Simulation summary

Within r2SCAN, a (311) film of Rh (about 11 Å thick, with Ru for the outermost Rh) is found to have a density of states within about 0.2 eV of the Fermi level of 1.466 states/eV per atom.

Within SevenNet-l3i5 (machine-learned potential), CoCu in P$\bar{6}$m2 is found to have a bulk modulus of 199 GPa.

Within PBEsol, Ga substituting for Ge in Si7Ge in P-43m (1 in 4) is found to have a theoretical widest gap near the Fermi level of 0.271 eV and a theoretical gap between filled and empty levels of 0.000 eV.

Within PET-OMat-S (machine-learned potential), NbTa$_2$VSe$_8$ in P$\bar{1}$ (remark: not the ground state) is found to have a formation energy of -0.62 eV/atom.